an isolated pair of neutral Al and Ti atoms (lowest electronic state found, relative to the separate atoms) was studied in scalar-relativistic CCSD(T) (remark: not checked against measurements), where its V(r = 2 Å) equals 0.796 eV and its V(r = 2.2 Å) equals -0.261 eV.

the isolated neutral He–Nb diatomic system (ΔE = E_pair − ΣE_atom, lowest electronic state identified) was studied in scalar-relativistic PBE0 (remark: not checked against measurements), where its V(r = 0.3 Å) equals 744.4 eV, its V(r = 0.35 Å) equals 534.3 eV, its V(r = 0.4 Å) equals 389.1 eV, its V(r = 0.45 Å) equals 286.2 eV, its V(r = 0.5 Å) equals 213.0 eV and its V(r = 0.6 Å) equals 122.5 eV.

Within scalar-relativistic r²SCAN, the isolated neutral I–Lu diatomic system (ΔE = E_pair − ΣE_atom, lowest electronic state identified) (remark: not checked against measurements) is found to have a V(r = 0.9 Å) of 450.9 eV, a V(r = 1 Å) of 290.8 eV, a V(r = 1.1 Å) of 191.8 eV, a V(r = 1.2 Å) of 127.7 eV, a V(r = 1.3 Å) of 85.94 eV and a V(r = 1.4 Å) of 58.80 eV.

Within scalar-relativistic MP2, the isolated neutral Mg–Te diatomic system (ΔE = E_pair − ΣE_atom, lowest electronic state identified) (remark: not checked against measurements) is found to have a V(r = 1.2 Å) of 46.15 eV, a V(r = 1.3 Å) of 31.50 eV, a V(r = 1.4 Å) of 21.61 eV, a V(r = 1.5 Å) of 14.65 eV, a V(r = 1.6 Å) of 9.615 eV and a V(r = 1.8 Å) of 3.300 eV.